Simulation summary

MgO (Fm-3m), Pt on Mg's site, charge 0, spin 1, about Oh symmetry, nucleus: Pt with 6 O at 2.23 Å, part of the defect and with the most spin; PBEsol on HSE06 geometries (remark: transition-metal guests' couplings missed their lab check; the orbital term is left out, and may be large); b(¹⁹⁵Pt) (A∥ = a_iso + 2b) 0.00 MHz
wurtzite GaN, Pt interstitial defect, charge +3, spin 1/2, about C1 symmetry, nucleus: Pt with 6 N at 2.05 to 2.40 Å and 4 Ga at 2.40 to 2.71 Å, part of the defect and with the most spin; HSE06 (remark: transition-metal guests' couplings missed their lab check; this charge is never the stable one; the orbital term is left out, and may be large); b(¹⁹⁵Pt) (A∥ = a_iso + 2b) 163 MHz
beta-Ga₂O₃, Pt at the Ga position, charge 0, spin 1/2, on the Ga site with 6 O at a mean 2.00 Å, about C1 symmetry, nucleus: Pt with 6 O at 2.01 to 2.29 Å, part of the defect and with the most spin; r2SCAN on HSE06 geometries (remark: transition-metal guests' couplings missed their lab check; the orbital term is left out, and may be large; in a test radical the isotropic part was over 25% off the all-electron value); b(¹⁹⁵Pt) (A∥ = a_iso + 2b) 224 MHz